| compound | symmetry | system | method | result |
|---|---|---|---|---|
| BaCdOS | Cmcm, orthorhombic | on the lattice of BaZnOS | DFT (PBEsol) | minimum optical phonon frequency ω_min at the Γ point (imaginary modes negative) -76.63 cm⁻¹; mean high-frequency relative permittivity 5.905; isotropically averaged refractive index n(λ → ∞) 2.430 |
| GeBi₂Te₄ | - | freestanding sheet | WC | minimum optical phonon frequency ω_min at the Γ point (imaginary modes negative) 29.25 cm⁻¹ |